Within RPBE//r2SCAN+rVV10, Si(111)-(2×2) adatom/rest-atom model + 0.7 HF/nm² (adsorbed on the bare surface) (1.53 nm² cell) (remark: a rebuilt layer, which a real surface needn't reach; r2SCAN+rVV10 missed its lab check on level shifts) is found to have a shift of the vacuum level from the unmodified surface, relative to the potential deep in the slab of 0.07 eV.
Within RPBE//r2SCAN+rVV10, AlN(0001) with 2.0 × 10¹⁴ HCl/cm² adsorbed on an initial termination of 75% Al–OH and 25% Al–H₂O (1.00 nm² cell) (remark: a rebuilt layer, which a real surface needn't reach; the polar slab has an unscreened field; the starting surface has a lower form) is found to have a shift of the vacuum level from the unmodified surface, relative to the potential deep in the slab of 1.28 eV.